Compound; System; Method; Zn-As distance at the transition state (a bond that the reaction forms) [Å]; C-In distance at the transition state (a bond that the reaction forms) [Å]; Zn-C distance at the transition state (a bond that the reaction breaks) [Å]; Lower bound on the transition state's imaginary frequency [cm-1]
InAs(110) clean surface; "reaction Zn(CH3)2(g) → ZnCH3* + CH3* (dissociative adsorption; ZnCH3 goes to the As atom and CH3 to the In atom) at two bonded surface atoms (bare In and bare As), surface supercell of 1.57 nm²"; r2SCAN+rVV10; 2.34; 2.21; 2.91; 27